Simulation summary

Be5Te4S (I-4) by DFT-r2SCAN → calculated least direct gap 2.82 eV
Zn2SiO4 (I-42d) by DFT-HSE06 → calculated least direct gap 4.81 eV; vs lab value: Zn2SiO4 (willemite, R-3): band gap 5.4 eV
Be2AlVO6 (C2) by DFT-r2SCAN → calculated band gap 2.0 eV
ScTe3 (P21/m) by DFT-r2SCAN → formation energy -0.8 eV per atom